Within PBEsol, rock-salt ScSe is found to have a logarithmically averaged phonon energy ħω_log of 12.5 meV, an intrinsic London penetration depth of 45 nm, a clean-limit coherence length of 64 nm, a relative width of the superconducting gap distribution on the Fermi surface of 66 % and a λ<sub>ep</sub>⟨(ħω)²⟩ of 209 meV².
Within r²SCAN, trigonal As1 S1 Sc1 (P3m1, trigonal) (spin-orbit: if heavy) is found to have a logarithmically averaged phonon energy ħω_log of 21.1 meV, a r2SCAN London penetration depth λ<sub>L</sub> in the clean limit, including any SOC correction of 95 nm, a coherence length ξ of the defect-free superconductor from r2SCAN, with any correction for spin-orbit interaction of 2569 nm and a λ × mean-squared phonon energy from r2SCAN (SOC correction included, if any) of 213 meV².
Within PBEsol, monoclinic Hf3 N6 Nb1 Ti2 (C2/m, monoclinic) is found to have a logarithmically averaged phonon energy ħω_log of 24.8 meV, an intrinsic London penetration depth of 43 nm, a clean-limit coherence length of 35 nm, a relative width of the superconducting gap distribution on the Fermi surface of 39 % and a λ<sub>ep</sub>⟨(ħω)²⟩ of 1108 meV².
Within r²SCAN, trigonal Al5 Ge1 Pt3 (P3m1, trigonal) is found to have a logarithmically averaged phonon energy ħω_log of 15.0 meV, a λ<sub>L</sub> (clean limit, r2SCAN) of 36 nm, an intrinsic coherence length ξ<sub>0</sub> from r²SCAN of 1592 nm and a λ⟨ω²⟩ (r2SCAN) of 230 meV².
Within PBEsol, cubic ReO<sub>3</sub> is found to have a logarithmically averaged phonon energy ħω_log of 47.9 meV and a λ<sub>ep</sub>⟨(ħω)²⟩ of 831 meV².
Within r²SCAN, rhombohedral Be1 Co3 Si4 (R-3m, rhombohedral) is found to have a logarithmically averaged phonon energy ħω_log of 27.0 meV, a λ<sub>L</sub> (clean limit, r2SCAN) of 47 nm, an intrinsic coherence length ξ<sub>0</sub> from r²SCAN of 1880 nm and a λ⟨ω²⟩ (r2SCAN) of 397 meV².
Within r²SCAN, hexagonal Be2 Pd1 (P6<sub>3</sub>/mmc, hexagonal) (spin-orbit: if heavy) is found to have a logarithmically averaged phonon energy ħω_log of 25.9 meV, a r2SCAN London penetration depth λ<sub>L</sub> in the clean limit, including any SOC correction of 43 nm, a coherence length ξ of the defect-free superconductor from r2SCAN, with any correction for spin-orbit interaction of 2775 nm and a λ × mean-squared phonon energy from r2SCAN (SOC correction included, if any) of 633 meV².
hexagonal B2 Be3 Co1 V3 (P-62m, hexagonal) was studied in PBEsol, where its logarithmically averaged phonon energy ħω_log equals 31.7 meV, its intrinsic London penetration depth equals 82 nm, its clean-limit coherence length equals 57 nm, its relative width of the superconducting gap distribution on the Fermi surface equals 76 % and its λ<sub>ep</sub>⟨(ħω)²⟩ equals 784 meV².
V2BeSi3 (C2221) (spin-orbit: if heavy) was studied in r²SCAN, where its logarithmically averaged phonon energy ħω_log equals 30.1 meV and its λ × mean-squared phonon energy from r2SCAN (SOC correction included, if any) equals 406 meV².
Within r²SCAN, Be8BC3 (Pm-3m) (spin-orbit: if heavy) is found to have a logarithmically averaged phonon energy ħω_log of 66.9 meV, a r2SCAN London penetration depth λ<sub>L</sub> in the clean limit, including any SOC correction of 47 nm, a coherence length ξ of the defect-free superconductor from r2SCAN, with any correction for spin-orbit interaction of 440 nm, a r2SCAN Fermi-surface spread of the superconducting gap Δ<sub>k</sub>, including any spin-orbit correction of 21 % and a λ × mean-squared phonon energy from r2SCAN (SOC correction included, if any) of 2114 meV².
Ti4SiN3 (P63/mmc) was studied in r²SCAN, where its logarithmically averaged phonon energy ħω_log equals 32.0 meV, its λ<sub>L</sub> (clean limit, r2SCAN) equals 58 nm, its intrinsic coherence length ξ<sub>0</sub> from r²SCAN equals 54 nm, its relative spread of the superconducting gap Δ<sub>k</sub> across the Fermi surface in r2SCAN equals 43 % and its λ⟨ω²⟩ (r2SCAN) equals 1069 meV².
Within PBEsol, hexagonal B6 Mg2 Ti1 (P6/mmm, hexagonal) is found to have a logarithmically averaged phonon energy ħω_log of 58.4 meV, an intrinsic London penetration depth of 46 nm, a clean-limit coherence length of 1146 nm, a relative width of the superconducting gap distribution on the Fermi surface of 419 % and a λ<sub>ep</sub>⟨(ħω)²⟩ of 1610 meV².
tetragonal Mo1 Nb2 Se1 (P4/nmm, tetragonal) was studied in PBEsol, where its logarithmically averaged phonon energy ħω_log equals 16.2 meV, its intrinsic London penetration depth equals 77 nm, its clean-limit coherence length equals 35 nm, its relative width of the superconducting gap distribution on the Fermi surface equals 83 % and its λ<sub>ep</sub>⟨(ħω)²⟩ equals 295 meV².
cubic Hf1 N4 Ti3 (Pm-3m, cubic) was studied in PBEsol, where its logarithmically averaged phonon energy ħω_log equals 30.3 meV, its intrinsic London penetration depth equals 34 nm, its clean-limit coherence length equals 53 nm, its relative width of the superconducting gap distribution on the Fermi surface equals 38 % and its λ<sub>ep</sub>⟨(ħω)²⟩ equals 1122 meV².
tetragonal N4 Nb1 Ti3 (I4/mmm, tetragonal) was studied in PBEsol, where its logarithmically averaged phonon energy ħω_log equals 28.7 meV, its intrinsic London penetration depth equals 34 nm, its clean-limit coherence length equals 28 nm, its relative width of the superconducting gap distribution on the Fermi surface equals 38 % and its λ<sub>ep</sub>⟨(ħω)²⟩ equals 1292 meV².
tetragonal B1 Be4 C1 (P4/mmm, tetragonal) was studied in PBEsol, where its logarithmically averaged phonon energy ħω_log equals 55.8 meV, its intrinsic London penetration depth equals 38 nm, its clean-limit coherence length equals 1168 nm and its λ<sub>ep</sub>⟨(ħω)²⟩ equals 1588 meV².
Within r²SCAN, trigonal Nb2 Zr1 (P-3m1, trigonal) (spin-orbit: if heavy) is found to have a logarithmically averaged phonon energy ħω_log of 10.3 meV, a r2SCAN London penetration depth λ<sub>L</sub> in the clean limit, including any SOC correction of 63 nm, a coherence length ξ of the defect-free superconductor from r2SCAN, with any correction for spin-orbit interaction of 10 nm, a r2SCAN Fermi-surface spread of the superconducting gap Δ<sub>k</sub>, including any spin-orbit correction of 20 % and a λ × mean-squared phonon energy from r2SCAN (SOC correction included, if any) of 301 meV².
Within PBEsol, trigonal Cu1 H9 Li3 Pd2 (P-3m1, trigonal) is found to have a logarithmically averaged phonon energy ħω_log of 53.0 meV, an intrinsic London penetration depth of 41 nm, a clean-limit coherence length of 94 nm, a relative width of the superconducting gap distribution on the Fermi surface of 38 % and a λ<sub>ep</sub>⟨(ħω)²⟩ of 4936 meV².
Within PBEsol, tetragonal C2 Ni1 Th2 (I4/mmm, tetragonal) is found to have a logarithmically averaged phonon energy ħω_log of 28.5 meV and a λ<sub>ep</sub>⟨(ħω)²⟩ of 367 meV².
Within r²SCAN, orthorhombic Ru1 Si1 V2 (Pma2, orthorhombic) (spin-orbit: if heavy) is found to have a logarithmically averaged phonon energy ħω_log of 26.9 meV, a r2SCAN London penetration depth λ<sub>L</sub> in the clean limit, including any SOC correction of 55 nm, a coherence length ξ of the defect-free superconductor from r2SCAN, with any correction for spin-orbit interaction of 448 nm and a λ × mean-squared phonon energy from r2SCAN (SOC correction included, if any) of 369 meV².
CaAl3 (R-3m) was studied in PBEsol, where its logarithmically averaged phonon energy ħω_log equals 19.1 meV, its intrinsic London penetration depth equals 56 nm, its clean-limit coherence length equals 520 nm, its relative width of the superconducting gap distribution on the Fermi surface equals 39 % and its λ<sub>ep</sub>⟨(ħω)²⟩ equals 264 meV².
Within PBEsol, rhombohedral Be3 N6 Ti4 (R3m, rhombohedral) is found to have a logarithmically averaged phonon energy ħω_log of 37.6 meV, an intrinsic London penetration depth of 54 nm, a clean-limit coherence length of 205 nm, a relative width of the superconducting gap distribution on the Fermi surface of 41 % and a λ<sub>ep</sub>⟨(ħω)²⟩ of 968 meV².
Within PBEsol, AlB2-type MgB<sub>2</sub> (P6/mmm, hexagonal) is found to have a logarithmically averaged phonon energy ħω_log of 61.6 meV, an intrinsic London penetration depth of 35 nm, a clean-limit coherence length of 81 nm, a relative width of the superconducting gap distribution on the Fermi surface of 178 % and a λ<sub>ep</sub>⟨(ħω)²⟩ of 2665 meV².
tetragonal C2 Si1 (P4<sub>2</sub>/mmc, tetragonal) was studied in r²SCAN, where its logarithmically averaged phonon energy ħω_log equals 65.3 meV and its λ⟨ω²⟩ (r2SCAN) equals 1434 meV².